First-principles data

formula & symmetry & functional & theoretical least direct gap [eV] \\
\hline
Sr2ZnH6 & Fm-3m & DFT (r2SCAN) & 1.86 \\